## In2AlP2As (space group P3m1), -0.8% (0001) biaxial strain
GFN1-xTB (tight binding) results
volume: 24.5 Å^3/atom